Simulation summary

ZrTaAlC [P-3m1]
functional: PBE
density of states within about 0.2 eV of the Fermi energy: 0.332 states/eV per atom

MoNb2S8Sn, 2D sheet
functional: LDA
work function Φ: 6.16 eV

C3Si2Ta [P3m1]
functional: PBEsol
formation energy from the elements: -0.07 eV atom⁻¹

Li5Cl4Br [I4/mmm], at 8 GPa
functional: r2SCAN+rVV10
minimum optical phonon frequency ω_min at the Γ point (imaginary modes negative): 78.36 cm^-1

Ge2O8SiW [P3m1]
functional: PBEsol
density: 3.051 g/cm³
average distance from each atom to its closest neighbor: 1.702 Å
unit-cell parameter a: 5.734 Å
unit-cell edge length c: 9.273 Å
mean distance between the tungsten site and the 4 closest atoms: 1.860 Å

FeGeV [P-62m]
functional: r2SCAN
density of states within about 0.2 eV of the Fermi energy: 0.565 states/eV per atom
spin polarization around the Fermi energy: 26.35 %
maximum local spin moment: 1.873 Bohr magnetons

RuIr [P4/mmm], +0.75% shear strain between [001] and [110]
functional: MACE-MPA-0 (machine-learned potential)
remark: without LO-TO splitting
maximum zone-center phonon frequency (no LO-TO splitting): 146 cm^-1

hexagonal Pd2Ge [P-62m], -1.5% biaxial strain in the (0001) plane
functional: PBEsol
V/N: 14.7 Å³/atom

Pt2Si [P-62m], -1.5% biaxial strain in the (0001) plane
functional: PBEsol
lattice strain Δd/d0 of the (0001) planes: 2.444 %

C3Ge3Pb4Zr2 [P3m1]
functional: LDA
calculated electronic band gap: 0.00 eV

MoSTe [P-3m1]
functional: LDA
V/N: 20.7 Å³/atom

SnSi5C6 [Cm], -1.2% biaxial strain in the (001) plane
functional: PBEsol
V/N: 11.0 Å³/atom